Calculated properties

formula  space group  system  functional  remark  result
Cl-covered Si(001)-2×1  -  band of the symmetric Si-Cl stretch of Cl bonded to Si (mixed with the Ge-Si stretch of Si bonded to three Cl and Ge; one mode per cell) at the reacting site after the step SiCl2(g) + Cl* → SiCl3* (at a surface Ge atom next to Ge), 2.4 nm² cell  r²SCAN+rVV10  the product may have lower forms  ⟨d⟩ of the stretching bonds 2.035 Å; k∥ (Cartesian, interatomic, along the bond) 15.3 eV/Å²; weight of the assigned motion in the band 72 %
free-standing (111) slab of polar orthorhombic (Pca21) HfO2 with 3 cation layers  -  P ∥ c, 4 × (O → 2 F) per face, 45 Å² cell  HSE06 on r²SCAN+rVV10 geometries  not checked against measurements; it may have no barrier to the lower form; only metastable  ΔE_vac (P+ surface minus P− surface) -0.70 eV; change in ionization potential relative to the bare film (from the bulk VBM, averaged over both surfaces) 2.46 eV
bare wurtzite ZnO(10-10)  -  surface Zn atom (bonded to 3 O, and to N of the adsorbate; 0.1 Å below the adsorbate-free surface's top heavy atom) beside the adsorbed product of the step SiH(NMe2)3 → SiH(NMe2)2* + NMe2*, coverage 0.75 per nm²  HSE06 ΔSCF on r²SCAN+rVV10 geometries  its lab check passed, but had no case like this; the product may have lower forms  Zn 2p3/2 BE shift from the substrate signal 1.14 eV
fluorite CaF2  -  nearest-neighbor Na_{Ca}–H_{i} pair, energetically preferred configuration in each charge state  r2SCAN meta-GGA  not checked against measurements  minimum principal component of the elastic dipole tensor for q = 0 (positive = expansive) -0.2 eV; intermediate eigenvalue of the elastic dipole tensor in charge state 0 (positive for lattice expansion) 1.5 eV; maximum eigenvalue of the elastic dipole tensor Pij for q = 0 (positive = expansive) 5.1 eV
amorphous Si3N4 with F and NH surface densities of 4.3 and 4.3 nm⁻², respectively  -  etch step (*N)2SiF2 + H(g) → (*N)SiHF2 + *N• (H• breaking the Si-N back bond, from the Si side; once the site has reacted with 1 HF), initial bond lengths of one Si at the site: Si–F 1.58, 1.58 Å and Si–N 1.72, 1.74 Å, 1.74 Å bond cleaved, 1.16 nm² cell  RPBE//r²SCAN+rVV10  not checked against measurements; its edge-sharing tetrahedra may be unusually reactive; one patch of a glass that a learned potential made; one site of one small amorphous model; the surface is metastable, as it has a lower form  ΔE_rxn from isolated reactants to product -0.11 eV
wurtzite AlN  P63mc  Os on Al's site, charge +2, spin 1/2, about Cs symmetry, nucleus: N with 1 Os at 1.94 Å and 3 Al at 1.94 to 1.95 Å, 1.94 Å from the atom with the most spin  r²SCAN on HSE06 geometries  in a test radical the isotropic part was over 25% off the all-electron value  a_iso(¹⁴N) 0.43 MHz; dipolar hyperfine coupling T of ¹⁴N (A∥ = A_iso + 2T) 1.65 MHz
MoF5 adsorbed on a silicon-terminated Mo3Si(110) slab precovered with 14.8 hydrogen atoms per nm²  -  supercell area of 1.35 nm²  RPBE//rev-vdW-DF2  the same calculation in rev-vdW-DF2 missed its lab check on clean surfaces; the layer rearranges into a higher form than its reference, and a lower one may exist; it may split as it lands; an adsorbed state may be short-lived  shift in adsorption energy vs. the clean surface (positive if weaker) 0.32 eV
a 3-atom Sb cluster on bare CoSi2(111), ending in a Si-Co-Si trilayer  -  lowest heaped or upright form  r²SCAN+rVV10  -  closest Sb···Sb contact within the cluster 2.73 Å; distance to the nearest surface Si atom 2.56 Å; net atomic charge summed over the cluster, Bader method 0.19 e; net spin magnetization of the cluster by Hirshfeld partitioning 0.0 μB; metal–support adhesion energy of the whole cluster, with the free cluster held in its adsorbed shape (positive if bound) 5.27 eV
Si(GeH3)(OH)2-GeH3 (SiGe cluster model) + H2O at TS1 of aqueous Si-Ge bond cleavage  -  3 further explicit waters, in pure water, associative path; at this point: Si-O forms  ωB97M-V/SMD//B3LYP-D4  -  Si-Ge WBO (bond to leaving group) 0.90; IAO charge on the central Si atom 1.19 e; leaving Ge atom charge (IAO) 0.16 e; Wiberg bond index (WBI) for the incipient Si–O bond 0.23
4H-SiC  -  Al_{i} center, polytype 4H, total charge Q = +1  DFT (PBEsol)  from a small supercell, whose images affect the defect strongly  nearest-neighbor Al–C distance 1.84 Å; bond-stretching force constant k between Al and its nearest C neighbor 16.5 eV/Å²; Al–C distance to the 2nd nearest C atom 1.88 Å; bond-stretching force constant between aluminum and its 2nd closest carbon atom 13.3 eV/Å²; d(Al–C) for the 3rd–4th nearest C atoms 1.96 Å; spring constant for stretching between aluminum and the 3rd to 4th closest carbon atoms 7.7 eV/Å²
hexagonal Ru  P63/mmc  decohesion at a (0001) layer of selenium atoms substituting for ruthenium, Se areal density 3.95 nm⁻², i.e. 1 per 4 in-plane primitive cells, uncharged cell, interlayer spacing 2.13 Å at the cut  PBEsol on rescaled r²SCAN geometries  not checked against measurements  relaxed work of separation W_sep (both surfaces combined) 4.42 J/m^2
fluorinated rutile SnO2 (110) facet with 9.3 × 10¹⁴ F atoms/cm²  -  reaction Sn* + 4 F* + Zn(C2H5)2(g) → Sn vacancy + SnF3(C2H5)(g) + ZnF(C2H5)(g) at a top Sn atom (originally bonded to 5 O and 1 F), 1.29 nm² supercell  rev-vdW-DF2//r²SCAN+rVV10  r2SCAN+rVV10 missed its lab check on which materials etch; sensitive to the slab's thickness  overall reaction energy per atom removed 3.61 eV
amorphous In-Ga oxide (In:Ga = 1:5)  -  Ga atom (bonded to 4 O; to 5 O without the defect; 3.81 Å from the defect) at an O vacancy (charge +2; the missing O was bonded to 4 Ga; nearest metals Ga at 2.2 Å, Ga at 2.3 Å, Ga at 3.1 Å, Ga at 3.1 Å and Ga at 3.1 Å)  r2SCAN meta-GGA  such values missed their lab check; a learned potential made the glass; includes a lasting rearrangement of the glass  ⁷¹Ga QCC (C_Q) -21.3 MHz; quadrupolar asymmetry 0.86
Al(CH3)2Cl adsorbate on the Al-terminated (100) surface of RuAl precovered with 3.1 C₅H₅ per nm²  -  supercell area of 1.61 nm²  r²SCAN+rVV10//rev-vdW-DF2  the same calculation in rev-vdW-DF2 missed its lab check on clean surfaces  energy of adsorption (negative = exothermic) -1.00 eV
gaseous GaCl2(OPh)  -  name: dichloro(phenoxo)gallium  G0W0@ωB97X-D3(BJ)//ωB97X-D3(BJ)  not checked against measurements  binding energy of occupied level 20, counted from the highest, with levels of like energy grouped 23.7 eV; binding energy of occupied level 21, counted from the highest, with levels of like energy grouped 25.0 eV; binding energy of occupied level 22, counted from the highest, with levels of like energy grouped 25.5 eV; binding energy of occupied level 23, counted from the highest, with levels of like energy grouped 26.6 eV; binding energy of occupied level 24, counted from the highest, with levels of like energy grouped 27.5 eV; binding energy of occupied level 25, counted from the highest, with levels of like energy grouped 28.1 eV
adsorbed AlCl3 on the Al-terminated (001) surface of θ-CuAl2 with an acetylacetonate (acac) precoverage of 2.2 per nm²  -  1.83 nm² cell, acac: acetylacetonate  rev-vdW-DF2  the surface itself rearranges; the layer rearranges into a lower form than its reference  shortest Al-Al bond length at the adsorbate/surface interface 2.58 Å; nearest-neighbour Cl_ads–Al_surf distance 2.43 Å; maximum Al-Cl bond length within the adsorbate 2.34 Å
Hf_1 on Re(0001)  -  -  transition-state theory on r²SCAN+rVV10  this method missed its lab check on barriers  site-to-site jump frequency per path along the easiest direction at 25 °C 2.1e+07 s⁻¹; site-to-site jump frequency per path along the easiest direction at 100 °C 2e+08 s⁻¹; site-to-site jump frequency per path along the easiest direction at 250 °C 2.6e+09 s⁻¹; site-to-site jump frequency per path along the easiest direction at 400 °C 1.1e+10 s⁻¹
wurtzite BeO with Zn on 25% of the cation sites  -  stress-free, one quasi-random Be36Zn12O48 cell  r²SCAN+rVV10  -  average Born dynamical charge of Be transverse to the c axis 1.87 e; mean transverse (Born) effective charge Z*T of Be for displacement and polarization along c 1.91 e; average Born dynamical charge of Zn transverse to the c axis 1.92 e; mean transverse (Born) effective charge Z*T of Zn for displacement and polarization along c 2.06 e; average Born dynamical charge of O transverse to the c axis -1.88 e; mean transverse (Born) effective charge Z*T of O for displacement and polarization along c -1.94 e
sapphire (Al2O3)  -  nearest-neighbor La_{Al}–Zn_{Al} pair, charge 0, spin 1/2, about C1 symmetry, nucleus: Al with 6 O at 1.85 to 1.96 Å, 1.9 Å from the atom with the most spin  PBEsol on HSE06 geometries  -  aluminum-27 nuclear quadrupole coupling eQV_zz/h 2.60 MHz; site spin magnetisation (Voronoi-cell integration) 0.002 electrons
tetragonal TiSrO3  -  Cu_{Ti} center, M_tot = 2 μ_B at q = -1, M_tot = 1 μ_B at q = -2  HSE06 + one-dimensional multiphonon theory  depends on the cell's size; may include a distortion of the host itself; other routes probably dominate; such values missed their lab check badly, and real capture can be far faster  hole capture cross section by direct multiphonon emission at 300 K for the defect in charge state -2 3.7e-15 cm²; hole capture cross section by direct multiphonon emission at 150 K for the defect in charge state -2 5.7e-15 cm²; hole capture cross section by direct multiphonon emission at 450 K for the defect in charge state -2 3e-15 cm²; hole capture coefficient Cp at 300 K by direct multiphonon capture, initial charge state -2 2.4e-08 cm³/s; Ea of the hole-capture cross-section σp(T) around 300 K (initial charge state q = -2) -0.01 eV
hexagonal GaN  -  nearest-neighbor S_{N}–H_{i} pair, spin magnetic moments of 1 and 0 μB in charge states +1 and 0, respectively, metastable in charge state +1  HISS + one-dimensional multiphonon theory with HSE06 coupling  one charge is never the lowest (negative U); the pair isn't bound at some charges; such values missed their lab check badly, and real capture can be far faster  hole capture cross section by direct multiphonon emission at 300 K for the defect in charge state 0 1.8e-17 cm²
amorphous In-Ga-O with In:Ga = 2:1  -  In atom (bonded to 6 O at 2.09 to 2.32 Å), sample 5, generated by quenching, no defect introduced  r²SCAN with semicore states  such values missed their lab check, which had only other elements; a learned potential made the glass; the sign means little, as η is near 1  ¹¹⁵In quadrupole coupling C_Q (eQV_zz/h) -201 MHz
orthorhombic TiSi2  Cmcm  gold diffusing by the vacancy mechanism, on the Si site, paired with a V_Si, axes a < c < b  optB86b-vdW on r²SCAN geometries  not checked against measurements  Eb(solute–vacancy), with Eb > 0 for attraction -0.16 eV
layered hexagonal (held flat) AlN with Zn on 8.33% of the cation sites and Ti on 8.33% of the cation sites  -  clamped to the wurtzite phase's (0001) plane at -2% biaxial strain, one quasi-random Al40Zn4Ti4N48 cell  r²SCAN+rVV10  not checked against measurements  lattice constant a 3.075 Å; unit-cell edge c 4.584 Å